## a free-standing (101) film of 8 cation layers cut from polar orthorhombic (Pca21) Hf0.5Zr0.5O2, polar axis c, Hf and Zr in alternate planes, 1×2 cell, with 1 × (O²⁻ added on the positive face and O²⁻ taken off on the negative face) per 74 Å² cell
one-shot HSE06 on r2SCAN+rVV10 orbitals and geometries results
remark: not checked against measurements; the k-mesh can miss a band edge
ionisation energy (polarization's positive face): 7.49 eV
ionisation energy (polarization's negative face): 6.80 eV
electron affinity (polarization's positive face): 2.34 eV
electron affinity (polarization's negative face): 1.65 eV
theoretical band gap (counting any surface states): 5.2 eV

## vacuum-separated HfO2 (101) slab containing 8 cation planes and constructed from the non-centrosymmetric orthorhombic structure (space group Pca2_1), c as the polar axis, uptake of 5 H2O per surface in a 36 Å² cell
r2SCAN+rVV10 results
remark: not checked against measurements; some molecules are loosely bound and turn easily; sensitive to the arrangement of H; the k-mesh can miss a band edge
ionisation energy (polarization's positive face): 3.60 eV
ionisation energy (polarization's negative face): 7.66 eV

## T-phase (P42/nmc) HfO2 (101) film with 6 layers of metal ions and vacuum on both sides, indexed on a 3.6 × 3.6 × 5.2 Å cell, with 2 H2O taken up on each face, doped with 2 Y for Hf and 1 O vacancy per 45 Å² cell, dopants in the second cation layer at the face with the lower vacuum level before doping
one-shot HSE06 on r2SCAN+rVV10 orbitals and geometries results
remark: not checked against measurements; sensitive to the arrangement of H; the k-mesh can miss a band edge
ionisation energy (face with the higher vacuum level before doping): 7.72 eV
ionisation energy (face with the lower vacuum level before doping): 6.34 eV
electron affinity (face with the higher vacuum level before doping): 2.45 eV
electron affinity (face with the lower vacuum level before doping): 1.08 eV
theoretical band gap (counting any surface states): 5.3 eV

## m-ZrO2 (-111) slab in vacuum (P21/c, 6 cation layers), bare surfaces, 1 La-for-Zr and 1 F-for-O substitutions per 44 Å² cell, dopants in the second cation layer
one-shot HSE06 on r2SCAN+rVV10 orbitals and geometries results
remark: not checked against measurements; the k-mesh can miss a band edge
ionisation energy (face near the dopants): 7.78 eV
ionisation energy (far face): 7.28 eV
electron affinity (face near the dopants): 2.96 eV
electron affinity (far face): 2.46 eV
theoretical band gap (counting any surface states): 4.8 eV

## unsupported (100) slab of rutile TiO2 (space group P42/mnm) containing 6 cation layers, double-sided adsorption, 5 HF per side per (2×2) cell of 54 Å²
r2SCAN+rVV10 results
remark: not checked against measurements; some molecules are loosely bound and turn easily; sensitive to the arrangement of H; the k-mesh can miss a band edge
ionisation energy (mean of both faces): 7.33 eV
electron affinity (mean of both faces): 4.87 eV
theoretical band gap (counting any surface states): 2.5 eV